Q: What does DFT (r2SCAN) give for L21 Ni2HfAl?
A: The binding energy per atom relative to free atoms is 5.45 eV atom⁻¹.

Task: estimate the DFT (r2SCAN) result for zircon-type ytterbium orthophosphate.
Answer: binding energy per atom relative to free atoms 5.87 eV atom⁻¹

Task: estimate the DFT (r2SCAN) result for Rb2CuVS4 [Fddd].
Answer: binding energy per atom relative to free atoms 3.95 eV atom⁻¹

Q: What does r²SCAN+rVV10 give for Ca2N (dicalcium nitride) [R-3m]?
A: The binding energy per atom relative to free atoms is 4.01 eV atom⁻¹.

Task: estimate the DFT (r2SCAN) result for MnPSe3 (manganese phosphorus triselenide) [R-3].
Answer: binding energy per atom relative to free atoms 3.36 eV atom⁻¹

Q: What does r²SCAN+rVV10 give for CrB-type scandium monosilicide [Cmcm]?
A: The binding energy per atom relative to free atoms is 5.41 eV atom⁻¹.

Task: estimate the DFT (r2SCAN) result for Sc5Si3 [P6_3/mcm].
Answer: binding energy per atom relative to free atoms 5.08 eV atom⁻¹

Task: estimate the DFT (r2SCAN) result for farringtonite trimagnesium phosphate.
Answer: binding energy per atom relative to free atoms 5.52 eV atom⁻¹

Task: estimate the r²SCAN+rVV10 result for gamma'-Bi2MoO6.
Answer: binding energy per atom relative to free atoms 4.91 eV atom⁻¹

Task: estimate the DFT (r2SCAN) result for monoclinic tungsten(VI) oxide [P2_1/c].
Answer: binding energy per atom relative to free atoms 6.44 eV atom⁻¹
Experimentally, it has a cohesive energy of 2439.8 kJ/mol (enthalpy of atomisation at 298.15 K).

Q: What does RPA give for rock-salt lead(II) selenide (geometry from r2SCAN plus rVV10 nonlocal correlation)?
A: The binding energy per atom relative to free atoms is 3.32 eV atom⁻¹.
As measured, it has a cohesive energy of 523 kJ/mol, or 2.71 eV per atom (heats of formation).

Q: What does DFT (r2SCAN) give for Rh2TiSn [I4/mmm]?
A: The binding energy per atom relative to free atoms is 5.49 eV atom⁻¹.

Q: What does DFT (r2SCAN) give for vacancy-ordered double perovskite cesium tin(IV) bromide?
A: The binding energy per atom relative to free atoms is 2.85 eV atom⁻¹.

Task: estimate the r²SCAN+rVV10 result for TaPt3 [P2_1/m].
Answer: binding energy per atom relative to free atoms 7.45 eV atom⁻¹

Q: What does r²SCAN+rVV10 give for Ca2AlNbO6 [P21/c]?
A: The binding energy per atom relative to free atoms is 6.55 eV atom⁻¹.

Q: What does DFT (r2SCAN) give for hexagonal Laves phase YOs2?
A: The binding energy per atom relative to free atoms is 7.12 eV atom⁻¹.

Task: estimate the diffusion Monte Carlo result for zinc-blende gallium(III) phosphide [F-43m] (r2SCAN-optimized structure).
Answer: binding energy per atom relative to free atoms 3.66 eV atom⁻¹
Experiment gives it a cohesive energy of 167 kcal/mol (atomization energy per formula unit).

Task: estimate the diffusion Monte Carlo result for B3 beryllium sulphide (r2SCAN-optimized structure).
Answer: binding energy per atom relative to free atoms 4.40 eV atom⁻¹
Measurements on it find a cohesive energy of 199.7 kcal/mol.

Q: What does DFT (r2SCAN) give for Fe2P (diiron phosphide) [P-62m]?
A: The binding energy per atom relative to free atoms is 4.55 eV atom⁻¹.

Task: estimate the DFT (r2SCAN) result for LuNi [Pnma].
Answer: binding energy per atom relative to free atoms 4.94 eV atom⁻¹

Q: What does DFT (r2SCAN) give for RuIn3 [P4_2/mnm]?
A: The binding energy per atom relative to free atoms is 3.62 eV atom⁻¹.

Q: What does DFT (r2SCAN) give for TaFe2 [P6_3/mmc]?
A: The binding energy per atom relative to free atoms is 5.83 eV atom⁻¹.

Q: What does DFT (r2SCAN) give for Tl2S (thallous sulfide) [R3]?
A: The binding energy per atom relative to free atoms is 2.81 eV atom⁻¹.
When Tl2S (R-3) is measured, the cohesive energy is 2.52 eV per atom (heats of formation).

Task: estimate the DFT (r2SCAN) result for palladium cobaltate delafossite.
Answer: binding energy per atom relative to free atoms 4.70 eV atom⁻¹

Task: estimate the r²SCAN+rVV10 result for Be3Mn4Si3O12S [P-43n].
Answer: binding energy per atom relative to free atoms 5.99 eV atom⁻¹

Q: What does r²SCAN+rVV10 give for vulcanite copper(II) telluride?
A: The binding energy per atom relative to free atoms is 3.39 eV atom⁻¹.
As measured, it has a cohesive energy of 578 kJ/mol (heats of formation).

Q: What does r²SCAN+rVV10 give for epsilon-iron monosilicide?
A: The binding energy per atom relative to free atoms is 5.17 eV atom⁻¹.

Q: What does r²SCAN+rVV10 give for K3B6O10Cl (KBOC) [R3m]?
A: The binding energy per atom relative to free atoms is 6.11 eV atom⁻¹.

Task: estimate the DFT (r2SCAN) result for BiCu3O2(SeO3)2Cl [Pmmn].
Answer: binding energy per atom relative to free atoms 3.80 eV atom⁻¹

Task: estimate the DFT (r2SCAN) result for mixed-valence perovskite CsAuBr3.
Answer: binding energy per atom relative to free atoms 2.65 eV atom⁻¹

Task: estimate the RPA result for cubic indium(III) phosphide [F-43m] (geometry from r2SCAN plus rVV10 nonlocal correlation).
Answer: binding energy per atom relative to free atoms 3.22 eV atom⁻¹
As measured, it has a cohesive energy of 157.4 kcal/mol (sphalerite, heat of atomization from formation and evaporation heats).

Task: estimate the r²SCAN+rVV10 result for Cd4P2I3 [Pbca].
Answer: binding energy per atom relative to free atoms 2.31 eV atom⁻¹